Calculated properties

Co2NiSn (P4/mmm)
functional: GAM
bulk modulus: 135 GPa

Mg2In2S3Te2 (P-3m1, trigonal)
functional: r2SCAN+D3(BJ)
hole mass (harmonic mean over directions): 0.299 m_e

LiCaBN2 (I-4m2)
functional: r2SCAN+rVV10
mean electron mass: 0.53 electron masses

Fe8Al3 (R-3m, rhombohedral), non-spin-polarized
functional: r2SCAN meta-GGA
density of states within about 0.4 eV of the Fermi level: 1.723 states/eV per atom
energy relative to the ferromagnetic start: 838.3 meV per Fe atom

half-Heusler LiInGe
functional: r2SCAN meta-GGA
bulk modulus: 51 GPa

Co3Ag4Cu5 (P3m1, trigonal)
functional: DFT (PBEsol)
volume: 13 Å³ per atom

BaBe2ZnB2O6F2 (P-3, trigonal)
functional: DD-r2SCANH
calculated smallest direct gap: 9.372 eV

ZrSn2Te6 (P-31c, trigonal)
functional: HSEsol
calculated band gap: 0.0 eV

ThSi2-type yttrium disilicide
functional: HSE06 hybrid DFT
density of states within about 0.2 eV of the Fermi level: 0.323 states/eV per atom

SrBiO3 (C2/m, monoclinic)
functional: DFT-LDA
energy of formation: -2.1 eV per atom

MgFePdPt (Pmm2, orthorhombic)
functional: r2SCAN meta-GGA
density of states within about 0.4 eV of the Fermi level: 0.509 states/eV per atom
spin polarisation near the Fermi level: -56.20 %
largest spin moment on one atom: 3.371 μB
energy relative to the Pmmm order: -3.309 meV/atom

Fe2CoNi (P4/mmm, tetragonal), -4.5% biaxial strain parallel to (110)
functional: DFT (PBEsol)
volume: 10 Å³ per atom

C7H8O2Te (P-1, triclinic)
functional: r2SCAN+D3(BJ)
volume: 11 Å³ per atom

Ta5WMn4 (P4/mmm), at 3 GPa
functional: HISS
density of states within about 0.2 eV of the Fermi level: 0.287 states/eV per atom

Mg2WN3 (C2/c, monoclinic)
functional: SevenNet-l3i5 (machine-learned potential)
lowest optical phonon at the zone centre (negative if imaginary): -33.89 cm⁻¹

AlSb2GaN4 (I-4, tetragonal)
functional: PET-OMat-S (machine-learned potential)
energy of formation: 0.1 eV per atom